Simulation summary

Within rev-vdW-DF2, O2 adsorbed on Rh(211) precovered with 1.7 (EtCp) per nm² (1.78 nm² cell) (remark: it may split as it lands) is found to have a shortest O–Rh bond length between adsorbate and surface of 1.93 Å and an O–O bond length in the adsorbate of 1.40 Å.